Computed values

IrCo5 in P4/mmm, no. 123, -1% biaxial strain in the (001) plane by r2SCAN → net magnetization 1.67 μB per atom
Rh7Cr3 in C2/m, no. 12, on the lattice of Cr3Pt7 by PBEsol → net magnetization 0.47 μB per atom
RuFe3Al4 in P4/mmm by PBEsol → net magnetization 0.29 μB per atom
CrPbF6 in R-3m, no. 166 by PBEsol+SOC → net magnetization 0.25 μB per atom
SnV2S5Te in P3m1 by HSE06+D3(BJ) → net magnetization 0.22 μB per atom
WCo3 in Pm-3n, spins ferromagnetic by r2SCAN → net magnetization 0.73 μB per atom
manganese selenide in P63/mmc, no. 194, spins parallel by LDA → net magnetization 1.49 μB per atom
Mg2CuSrF8 in Cmmm, no. 65 by PBEsol → net magnetization 0.08 μB per atom
Ti2MnSe4 in C2/m, no. 12, spins up-up-down by HSE06 → net magnetization 0.14 μB per atom
Ni2RhCr in F222, no. 22, +2.4% biaxial strain in the (001) plane by mBEEF → net magnetization 0.26 μB per atom
V3BaO8 in C2/m, no. 12 by optB88-vdW → net magnetization 0.08 μB per atom
Al4NiCuRh6 in I4/mmm, no. 139, +2.4% biaxial strain in the (001) plane by PBEsol → net magnetization 0.12 μB per atom
Co7Mn in Im-3m, no. 229 by PBEsol → net magnetization 1.89 μB per atom
CuAu6Fe2 in C2/m, no. 12 by mBEEF → net magnetization 0.75 μB per atom
In2Ce in Cmmm, no. 65 by PBEsol → net magnetization 0.00 μB per atom
Pt2CoSc3 in P4/mmm, no. 123, -0.75% biaxial strain in the (001) plane by OFR2 (remark: doubtful) → net magnetization 0.12 μB per atom